Q: What does WC give for trigonal LiYTe2 (P3m1)?
A: The m_e* is 0.62 m_0.

Q: What does r2SCAN give for orthorhombic InGa2AlSb3As (Amm2) (remark: doubtful: the gap is so narrow that the bands may be inverted)?
A: The m_e* is 0.03 m_0.

Task: estimate the HSE06 result for rhombohedral Na3Ag3Sb2 (R-3m) (remark: doubtful).
Answer: m_e* 0.18 m_0

Q: What does optB86b-vdW give for KTl2TaO4 (Cm)?
A: The m_e* is 0.74 m_0.

Q: What does PBEsol give for triclinic SrAg2SiS3Se (P1)?
A: The m_e* is 0.24 m_0.

Q: What does r2SCAN give for cubic NaSrSb (F-43m)?
A: The m_e* is 0.67 m_0.

Task: estimate the r2SCAN result for orthorhombic Pb3SO4I2 (Amm2).
Answer: m_e* 0.53 m_0

Task: estimate the r2SCAN-L result for tetragonal Ba3Lu2O6 (I4/mmm).
Answer: m_e* 1.17 m_0

Task: estimate the vdW-DF-cx result for monoclinic La2HfZrN2O4 (C2).
Answer: m_e* 0.62 m_0

Task: estimate the rVV10 result for MgCdZn2O4 (Pmm2).
Answer: m_e* 0.15 m_0

Q: What does PBEsol give for AgBO2 (Cc)?
A: The m_e* is 0.91 m_0.

Task: estimate the AM05 result for MgAg2SiSe2S2 (Pc).
Answer: m_e* 0.18 m_0

Q: What does PBEsol give for orthorhombic Al3GaC2O2 (Fmm2)?
A: The m_e* is 0.26 m_0.

Q: What does PBEsol give for tetragonal aluminum monoxycarbide (P-4m2)?
A: The m_e* is 0.25 m_0.

Q: What does PBEsol give for tetragonal NaHgPS4 (I-4)?
A: The m_e* is 0.43 m_0.

Task: estimate the r2SCAN result for rhombohedral LuSc2AlO6 (R3).
Answer: m_e* 1.85 m_0

Q: What does r2SCAN give for monoclinic AuCuGa2TeSe3 (Cm) (remark: doubtful: the gap is so narrow that the bands may be inverted)?
A: The m_e* is 0.11 m_0.

Task: estimate the r2SCAN+D3(BJ) result for Bi3SbS4Br4 (P1).
Answer: m_e* 0.32 m_0

Task: estimate the r2SCAN result for trigonal MgCd2Zn3Te6 (P3m1).
Answer: m_e* 0.12 m_0

Q: What does r2SCAN+SOC give for monoclinic BeCd3SeTe3 (Cm)?
A: The m_e* is 0.14 m_0.

Q: What does r2SCAN+D3(BJ) give for monoclinic Li2Ta3Nb3O16 (C2)?
A: The m_e* is 1.65 m_0.

Task: estimate the HLE17 result for monoclinic Rb2CuAgZn2Se4 (C2/m).
Answer: m_e* 0.32 m_0

Q: What does r2SCAN+D3(BJ) give for Rb3KH4 (Pm-3m)?
A: The m_e* is 0.52 m_0.

Task: estimate the PBEsol result for triclinic CaC2N2SeS (P-1) (remark: doubtful: it relaxed to a cell whose proportions differ from the given one's by over 8%).
Answer: m_e* 1.20 m_0